| formula | symmetry | case | functional | result |
|---|---|---|---|---|
| cubic Lu₄P₃Bi | Pm3̄m, cubic | - | DFT-LDA | Voigt–Reuss–Hill shear modulus 62.71 GPa; Young's modulus E in the Hill approximation 153.4 GPa; stiffness matrix element C11 234.4 GPa; stiffness matrix element C12 21.15 GPa; stiffness matrix element C44 43.30 GPa; Poisson's ratio (Voigt–Reuss–Hill average) 0.223 |
| triclinic HgPb₃S₄ | P1, triclinic | - | PET-OMAD-S (machine-learned potential) | mean atomic volume 25.3 Å3/atom |
| tetragonal Ru₂MnAs | P4/mmm, tetragonal | moments aligned in the same direction | rVV10 | electronic density of states near the Fermi level (within about 0.4 eV) 0.673 states/eV per atom; spin polarization ratio near the Fermi energy 48.14 %; max. atomic spin moment ms 3.205 μ_B |
| rhombohedral RuFeCa₃Se₈ | R3m, rhombohedral | - | r²SCAN | heat of formation -0.84 eV/atom |